First-principles data

When Ge₅SSeTe₃ in Cm is calculated with r2SCAN, the mean electron mass is 0.21 electron masses.

When PbTi2SnO6 in P4/mmm is calculated with PBEsol (remark: doubtful), the mean electron mass is 0.65 electron masses.

When SnGe₃Si₂N₈ in Pm is calculated with PBE+D3(BJ), the mean electron mass is 0.31 electron masses.

When Hf₃Zr₃N₄O₆ in Cm (+3% uniaxial strain along [010], other dimensions held) is calculated with r2SCAN, the mean electron mass is 1.01 electron masses.

When cubic Si₃N₄ (+0.8% biaxial strain in the (110) plane) is calculated with r2SCAN, the mean electron mass is 0.38 electron masses. As measured, Si3N4 (amorphous) has an electron mass of 0.5 m_e (film, approximate value).

We ran BLYP on HfSi₂O₆ in C222 and found that its mean electron mass is 0.57 electron masses.

When Lu₄Ti₃O₁₂ in R3̄ (-2% biaxial strain in the (0001) plane) is calculated with optB88-vdW (remark: doubtful), the mean electron mass is 1.61 electron masses.

We ran r2SCAN+D3(BJ) on In₄Se₃S in P3m1 and found that its mean electron mass is 0.13 electron masses.

We ran PBE on a nanosheet of W₂Se₃S and found that its mean electron mass is 0.36 electron masses.

When MgScYO₄ in Aem2 (at 3 GPa) is calculated with r2SCAN, the mean electron mass is 1.15 electron masses.

When CsCu₃S₂ in P3̄m1 (-3% uniaxial strain along [1-100]) is calculated with r2SCAN+D3(BJ) (remark: doubtful), the mean electron mass is 0.47 electron masses.

We ran PBE on a nanosheet of VSeTe (+3% uniaxial strain along a shortest lattice vector) (remark: doubtful: the gap is so narrow that the bands may be inverted) and found that its mean electron mass is 0.44 electron masses.